DD-PBE0 on HSE06 geometries run on 4H-silicon carbide, B_C–O_i complex, 4H polytype, charge 0, spin 1/2, on the hexagonal site of C, about Cs symmetry (remark: this charge is never the stable one) finished: spin population summed over all B atoms = 0.42 electrons, spin population summed over all C atoms = 0.23 electrons, spin population summed over all O atoms = 0.09 electrons, spin population summed over all Si atoms = 0.25 electrons
r2SCAN on HSE06 geometries run on beta-silicon nitride, B_Si–H_i complex, charge -1, spin 1/2, about C1 symmetry (remark: this charge is never the stable one) finished: spin population summed over all B atoms = 0.00 electrons, spin population summed over all H atoms = 0.78 electrons, spin population summed over all N atoms = 0.22 electrons, spin population summed over all Si atoms = 0.00 electrons
hybrid DFT (HSE06) run on c-boron nitride, C_N, charge 0, spin 1/2, about C3v symmetry finished: spin population summed over all B atoms = 0.22 electrons, spin population summed over all C atoms = 0.38 electrons, spin population summed over all N atoms = 0.40 electrons
r2SCAN on HSE06 geometries run on alpha-quartz silica (P3_221, trigonal), B_Si–F_i complex, charge -1, spin 1/2, about C1 symmetry finished: spin population summed over all B atoms = 0.00 electrons, spin population summed over all F atoms = 0.00 electrons, spin population summed over all O atoms = 1.02 electrons, spin population summed over all Si atoms = -0.02 electrons
PBEsol on HSE06 geometries run on diamond cubic silicon, B_Si–Co_i complex, charge 0, spin 1, about C3v symmetry finished: spin population summed over all B atoms = 0.09 electrons, spin population summed over all Co atoms = 1.29 electrons, spin population summed over all Si atoms = 0.62 electrons
DD-PBE0 on HSE06 geometries run on wurtzite gallium nitride, B_Ga–B_Ga complex, charge +1, spin 1/2, about C1 symmetry finished: spin population summed over all B atoms = -0.01 electrons, spin population summed over all Ga atoms = 0.00 electrons, spin population summed over all N atoms = 1.01 electrons